Calculated properties

* tetragonal tantalum molybdenum nitride TaMoN [P4/nmm, No. 129]: rev-vdW-DF2 magnetic moment per atom 0.0 μB per atom